{"compound": "MnAu3", "space_group": "#139", "method": "MACE-MPA-0 (machine-learned potential)", "remark": "not the ground state", "elastic constant C44 [GPa]": 39.83, "Poisson's ratio (Hill average)": 0.396, "longitudinal speed of sound in a polycrystal [km/s]": 3.208, "transverse speed of sound in a polycrystal [km/s]": 1.331, "elastic Debye temperature [K]": 173.0}
{"compound": "Li8Ge", "space_group": "I4/mmm", "method": "PET-OMat-S (machine-learned potential)", "elastic constant C44 [GPa]": 11.01, "Poisson's ratio (Hill average)": 0.344, "longitudinal speed of sound in a polycrystal [km/s]": 4.577, "transverse speed of sound in a polycrystal [km/s]": 2.232, "elastic Debye temperature [K]": 287.9}
{"compound": "La2ScNi9", "space_group": "#166", "method": "SevenNet-0 (machine-learned potential)", "elastic constant C44 [GPa]": 32.91, "Poisson's ratio (Hill average)": 0.363, "longitudinal speed of sound in a polycrystal [km/s]": 4.689, "transverse speed of sound in a polycrystal [km/s]": 2.172, "elastic Debye temperature [K]": 298.2}
{"compound": "LaGaH4F2", "space_group": "#139", "method": "SevenNet-0 (machine-learned potential)", "elastic constant C44 [GPa]": 5.49, "Poisson's ratio (Hill average)": 0.253}
{"compound": "BaLaRu2O6", "space_group": "#123", "method": "PET-OMat-S (machine-learned potential)", "elastic constant C44 [GPa]": 53.03, "Poisson's ratio (Hill average)": 0.338, "longitudinal speed of sound in a polycrystal [km/s]": 5.731, "transverse speed of sound in a polycrystal [km/s]": 2.838, "elastic Debye temperature [K]": 403.8}
{"compound": "Hf10Ga6N", "space_group": "#162", "method": "PET-MAD-S 1.6 (machine-learned potential)", "elastic constant C44 [GPa]": 73.09, "Poisson's ratio (Hill average)": 0.228, "longitudinal speed of sound in a polycrystal [km/s]": 4.243, "transverse speed of sound in a polycrystal [km/s]": 2.518, "elastic Debye temperature [K]": 315.4}
{"compound": "AgHg2AlS4", "space_group": "#121", "method": "PET-OMat-S (machine-learned potential)", "elastic constant C44 [GPa]": 25.41, "Poisson's ratio (Hill average)": 0.351, "longitudinal speed of sound in a polycrystal [km/s]": 3.746, "transverse speed of sound in a polycrystal [km/s]": 1.795, "elastic Debye temperature [K]": 207.8}
{"compound": "Ti4VC2N3", "space_group": "#160", "method": "PET-OMat-S (machine-learned potential)", "elastic constant C44 [GPa]": 181.3, "Poisson's ratio (Hill average)": 0.230, "longitudinal speed of sound in a polycrystal [km/s]": 9.571, "transverse speed of sound in a polycrystal [km/s]": 5.666, "elastic Debye temperature [K]": 877.0}
{"compound": "RhSn2", "space_group": "#225", "method": "DFT-PBEsol", "elastic constant C44 [GPa]": 31.95, "Poisson's ratio (Hill average)": 0.365, "longitudinal speed of sound in a polycrystal [km/s]": 4.228, "transverse speed of sound in a polycrystal [km/s]": 1.949, "elastic Debye temperature [K]": 236.8}
{"compound": "Hg3Zn5S5Se3", "space_group": "#156", "method": "MACE-MPA-0 (machine-learned potential)", "elastic constant C44 [GPa]": 15.26, "Poisson's ratio (Hill average)": 0.338, "longitudinal speed of sound in a polycrystal [km/s]": 3.727, "transverse speed of sound in a polycrystal [km/s]": 1.843, "elastic Debye temperature [K]": 214.0}
{"compound": "LiHfRh4Zn2", "space_group": "P4/mmm", "method": "PET-MAD-S 1.6 (machine-learned potential)", "elastic constant C44 [GPa]": 93.42, "Poisson's ratio (Hill average)": 0.284, "longitudinal speed of sound in a polycrystal [km/s]": 5.102, "transverse speed of sound in a polycrystal [km/s]": 2.801, "elastic Debye temperature [K]": 385.5}
{"compound": "MnCo2Fe9", "space_group": "P4/mmm", "method": "PET-OMat-S (machine-learned potential)", "elastic constant C44 [GPa]": 159.8, "Poisson's ratio (Hill average)": -0.126, "longitudinal speed of sound in a polycrystal [km/s]": 3.993, "transverse speed of sound in a polycrystal [km/s]": 2.977, "elastic Debye temperature [K]": 432.4}